Calculated properties

According to MACE-MPA-0 (machine-learned potential), LiFeTi₂O₆ (#146) (remark: not the ground state) has a second-order elastic constant C44 of 46.64 GPa, a Poisson's ratio (Hill) of 0.302, an aggregate compressional wave velocity VP of 7.314 km s⁻¹, a S-wave velocity of the polycrystalline material of 3.894 km s⁻¹ and an elastic Debye temperature θD of 593.1 K.

At the PET-OMat-S (machine-learned potential) level, AgTi4SnC2 (P-6m2) shows a second-order elastic constant C44 of 46.94 GPa, a Poisson's ratio (Hill) of 0.279, an aggregate compressional wave velocity VP of 5.837 km s⁻¹, a S-wave velocity of the polycrystalline material of 3.231 km s⁻¹ and an elastic Debye temperature θD of 437.7 K.

According to MACE-MPA-0 (machine-learned potential), Li₅Zn₄ (#164) has a second-order elastic constant C44 of 21.25 GPa, a Poisson's ratio (Hill) of 0.233, an aggregate compressional wave velocity VP of 4.364 km s⁻¹, a S-wave velocity of the polycrystalline material of 2.574 km s⁻¹ and an elastic Debye temperature θD of 344.5 K.

At the PET-OMAD-S (machine-learned potential) level, MgCu₆In (#187) shows a second-order elastic constant C44 of 40.61 GPa, a Poisson's ratio (Hill) of 0.347, an aggregate compressional wave velocity VP of 4.515 km s⁻¹, a S-wave velocity of the polycrystalline material of 2.187 km s⁻¹ and an elastic Debye temperature θD of 309.0 K.

At the PET-MAD-S 1.6 (machine-learned potential) level, BaPdCuSi (#160) shows a second-order elastic constant C44 of 13.24 GPa, a Poisson's ratio (Hill) of 0.329, an aggregate compressional wave velocity VP of 3.873 km s⁻¹, a S-wave velocity of the polycrystalline material of 1.954 km s⁻¹ and an elastic Debye temperature θD of 232.1 K.

According to PET-MAD-S 1.6 (machine-learned potential), Sn7Se5Te2 (R-3m) has a second-order elastic constant C44 of 36.88 GPa, a Poisson's ratio (Hill) of 0.277, an aggregate compressional wave velocity VP of 3.549 km s⁻¹, a S-wave velocity of the polycrystalline material of 1.971 km s⁻¹ and an elastic Debye temperature θD of 213.2 K.

At the rVV10 level, ZnSb₂Te (#160) shows a second-order elastic constant C44 of 14.02 GPa and a Poisson's ratio (Hill) of 0.287.

According to DFT-PBEsol, YSc₅Al₄ (#123) has a second-order elastic constant C44 of 74.97 GPa, a Poisson's ratio (Hill) of 0.268, an aggregate compressional wave velocity VP of 5.955 km s⁻¹, a S-wave velocity of the polycrystalline material of 3.353 km s⁻¹ and an elastic Debye temperature θD of 405.9 K.

At the PET-OMat-S (machine-learned potential) level, Sc₃RhAl₃Sn₂ (#189) shows a second-order elastic constant C44 of 67.41 GPa, a Poisson's ratio (Hill) of 0.255, an aggregate compressional wave velocity VP of 5.395 km s⁻¹, a S-wave velocity of the polycrystalline material of 3.095 km s⁻¹ and an elastic Debye temperature θD of 378.3 K.

According to PET-OMat-S (machine-learned potential), In₂SnS (#122) has a second-order elastic constant C44 of 20.38 GPa, a Poisson's ratio (Hill) of 0.318, an aggregate compressional wave velocity VP of 3.343 km s⁻¹, a S-wave velocity of the polycrystalline material of 1.727 km s⁻¹ and an elastic Debye temperature θD of 180.8 K.

At the MACE-MPA-0 (machine-learned potential) level, MoNi₂P₂ (#164) shows a second-order elastic constant C44 of 78.66 GPa, a Poisson's ratio (Hill) of 0.342, an aggregate compressional wave velocity VP of 5.932 km s⁻¹, a S-wave velocity of the polycrystalline material of 2.911 km s⁻¹ and an elastic Debye temperature θD of 413.5 K.

According to DFT-PBEsol, YScAuAg (#216) has a second-order elastic constant C44 of 25.54 GPa, an unscreened plasma energy averaged over polarisation directions of 4.170 eV, a bulk resistivity × MFP, directional mean of 14.14 10⁻¹⁶ Ω m², a Poisson's ratio (Hill) of 0.379, an aggregate compressional wave velocity VP of 3.815 km s⁻¹ and a S-wave velocity of the polycrystalline material of 1.683 km s⁻¹.

At the SevenNet-0+D3(BJ) (machine-learned potential) level, SiSbSe₃ (#148) shows a second-order elastic constant C44 of 8.47 GPa and a Poisson's ratio (Hill) of 0.290.

According to PET-OMat-S (machine-learned potential), LaYO₂Te (#107) has a second-order elastic constant C44 of 9.22 GPa, a Poisson's ratio (Hill) of 0.332, an aggregate compressional wave velocity VP of 4.247 km s⁻¹, a S-wave velocity of the polycrystalline material of 2.128 km s⁻¹ and an elastic Debye temperature θD of 257.5 K.

At the SevenNet-l3i5 (machine-learned potential) level, CaNi₂AgZn₂ (#164) shows a second-order elastic constant C44 of 27.40 GPa, a Poisson's ratio (Hill) of 0.303, an aggregate compressional wave velocity VP of 4.194 km s⁻¹, a S-wave velocity of the polycrystalline material of 2.229 km s⁻¹ and an elastic Debye temperature θD of 287.8 K.

According to PET-MAD-S 1.6 (machine-learned potential), CdGa₂SnAs₄ (#121) has a second-order elastic constant C44 of 40.14 GPa, an ω_max(Γ) of the simulation cell of 238.8 1/cm, a Poisson's ratio (Hill) of 0.277, an aggregate compressional wave velocity VP of 4.234 km s⁻¹, a S-wave velocity of the polycrystalline material of 2.352 km s⁻¹ and an elastic Debye temperature θD of 264.9 K.